Computed values

| Compound | System | Functional | Distance from the P solute to the nearest Cu atom [Å] | Distance from the P solute to the nearest Al atom [Å] | Voronoi cell volume of the P solute [Å3] |
|---|---|---|---|---|---|
| P substituted for Al at the (211) twin boundary of θ-phase CuAl2 | preferred segregation site, areal solute density 1/0.74 nm⁻² | r2SCAN | 2.29 | 2.41 | 15.5 |